First-principles data

When In2Al2PSb3 [Pmm2] is calculated with rSCAN (remark: doubtful: it includes the strain energy of another functional's geometry), the formation energy is -0.3 eV/atom.
We ran LAK on Pt6CoNiSi8 (platinum cobalt nickel silicide) [Cm] and found that its density of states within about 0.4 eV of the Fermi level is 0.233 states/eV per atom.
We ran GW (G0W0@PBE) on RbPbI2Br [P4/mmm] (under an applied pressure of 3 GPa) and found that its computed smallest direct gap is 1.643 eV.
We ran PBEsol on LaIr3Si2 (lanthanum iridium silicide) [P6/mmm] and found that its density of states within about 0.2 eV of the Fermi level is 0.250 states/eV per atom.
We ran PET-MAD-S 1.6+D3(BJ) (machine-learned potential) on TiSnSe4 (titanium tin selenide) [P3m1] ((0001)-plane biaxial strain: +2%) and found that its volume is 25 Å³/atom.
We ran PBE on hexagonal Laves phase HfFe2 (+2.25% [0001] uniaxial strain) and found that its net magnetic moment is 1.0 μB/atom. In the lab, unstrained HfFe2 (MgCu2 type, Fd-3m) shows a saturation moment per atom of 0.973 μB.
When SnSi3 (tin silicide) [R-3m] is calculated with PBEsol+SOC, the computed band gap is 0.0 eV.
When baddeleyite-type TiO2 (+3% (100) biaxial strain, out-of-plane dimension fixed) is calculated with HSE06, the computed band gap is 3.8 eV. Experiment gives unstrained TiO2 (phase not stated) a band gap of 3.0 eV (bulk).
When RuCo3Si4 (ruthenium cobalt silicide) [R3] (-3% [1-100] uniaxial strain) is calculated with PBEsol, the net magnetic moment is 0.1 μB/atom.
When PtCoOSe [R3m] ((10-10)-plane biaxial strain: -2.4%) is calculated with PET-OMAD-S (machine-learned potential), the volume is 13 Å³/atom.
We ran r2SCAN on In3AlB2N6 [Cm] and found that its density of states within about 0.4 eV of the Fermi level is 0.051 states/eV per atom.
When LaLuAl2O6 (lanthanum lutetium aluminum oxide) [R32] is calculated with MACE-MPA-0+D3(BJ) (machine-learned potential), the lowest optical phonon at the zone centre (negative if imaginary) is -107.1 cm⁻¹.